DFT results

formula, symmetry, method, remark, LO phonon at Γ [cm⁻¹], lab value
wulfenite (PbMoO4), I41/a, r2SCAN, the highest of several in any direction, 896, -
tetragonal C12A7, #82, BLYP, the highest of several in any direction, 883, -
double perovskite cesium sodium iron chloride, #225, RPBE, the highest of several, 242, -
perovskite YTiO3, -, B3LYP, the highest of several in any direction, 683, -
ferroelectric sodium nitrite, -, HSEsol, the highest of several in any direction, 1501, -
kyawthuite (BiSbO4), C2/c, PBE, the highest of several in any direction, 687, -
beta-cesium sulfate, -, revPBE, the highest of several in any direction, 1081, -
pyrochlore lanthanum hafnate, #227, r²SCAN+D3, the highest of several, 652, -
α-bismuth telluride, -, r²SCAN+D4, the highest of several in any direction, 144, -
WOCl4, I4, HSE06+D3, D3 may have made this false; the highest of several in any direction, 961, -
monteponite (cadmium oxide), -, revTPSS, "the same as its TO mode, since it is a metal in this method", 268, zone-centre LO phonon 65.5 meV
KLuW2O8, C2/c, PBE+D3, the highest of several in any direction, 916, -
tetragonal Na3PS4, P-421c, r2SCAN, the highest of several in any direction, 562, -
trigonal cesium hexafluorohafnate, #164, HSE06+D3, the highest of several in any direction, 536, -
1T-platinum disulfide, -, HSE06+D3, the highest of several in any direction, 353, -
wurtzite aluminum nitride, #186, PBEsol, the highest of several in any direction, 895, zone-centre LO phonon 27.5 THz
cubic perovskite rubidium cobalt fluoride, -, RPBE, the highest of several, 372, -
monoclinic manganese tungstate, #13, PBE+U, the highest of several in any direction, 858, -
corundum-type Mg4Ta2O9, -, revPBE+D3, the highest of several in any direction, 794, -
rock-salt AgF, Fm-3m, r²SCAN+D4, "the same as its TO mode, since it is a metal in this method", 200, zone-centre LO phonon 9.6 THz (NaCl structure)
BiCu3S3, P212121, BLYP, the highest of several in any direction, 304, -
delafossite copper gallium oxide, #166, r²SCAN+D3, the highest of several in any direction, 765, -
tenorite (cupric oxide), -, r²SCAN+D4, the highest of several in any direction; with HSE06's ε∞, 652, -
wurtzite cadmium selenide, #186, HSE06, the highest of several in any direction, 204, zone-centre LO phonon 211 cm⁻¹
elpasolite cesium silver bismuth bromide, -, PBE, the highest of several, 161, -
alpha-potassium bifluoride, #140, HSE06+D3, the highest of several in any direction, 1756, -
orthorhombic neodymium gallate, #62, r²SCAN+rVV10, the highest of several in any direction, 662, -
delafossite cuprous chromite, -, r²SCAN+rVV10, the highest of several in any direction; with HSE06's ε∞, 778, -
zircon-type LuVO4, I41/amd, PBE, the highest of several in any direction, 930, -
spinel zinc gallate, -, PBE, the highest of several, 622, -
"spinel cobalt(II,III) oxide", -, PBE+U, the highest of several, 675, -
monoclinic lithium trivanadate, #11, PBE0, the highest of several in any direction, 1119, -